Computed values

According to r2SCAN meta-GGA, CsNiVF$_{6}$ (Imma) has a highest spin magnetic moment among all atomic sites of 1.840 μ_B.